Calculated properties

| crystal | symmetry | system | method | remark | result |
|---|---|---|---|---|---|
| MgBrAt | C2/m | sheet, 2 layers | r²SCAN+D4+SOC | - | directional harmonic mean hole mass ⟨1/mh*⟩⁻¹ 0.479 m0 |
| wurtzite InAs | - | Bi-on-In substitution, substituted fraction x = 1/18 | r²SCAN | doubtful | substitution energy 1.6 eV |
| Ag₂HPS₄ | P1 | Si-on-P substitution, substituted fraction x = 1/4 | r²SCAN+D3(BJ)-ATM | - | substitution energy -0.5 eV |
| AlAgO₂(100) surface | Pna2₁ | film 8.0 angstroms in thickness | PBEsol | - | EA 4.6 eV |
| AuBa₃ | Cmcm | neutral Au monovacancy, 24-atom supercell | MS-B86bl | - | DOS near EF (about ±0.4 eV) 1.283 states/eV per atom |
| FeCr₄Nb₅(110) surface | P4/mmm | film 8.6 angstroms in thickness | r²SCAN+rVV10 | - | DOS near EF (about ±0.2 eV) 0.889 states/eV per atom; DOS spin polarization near EF -21.19 %; max. atomic spin moment ms 2.864 Bohr magnetons |
| triclinic CaGe₂O₅ | - | As-on-O substitution (site 1 of 5), substituted fraction x = 1/20 | r²SCAN | - | unit cell dimension a 5.724 Å; cell parameter along the b axis 5.556 Å; lattice parameter c 7.066 Å; mean dopant-site bond length (CN = 2) 2.365 Å; change in cell volume per atom 6.696 % |
| In₄PdSr(100) surface | P2₁/m | film 13.2 angstroms in thickness | HSE06 | - | DOS near EF (about ±0.2 eV) 0.350 states/eV per atom |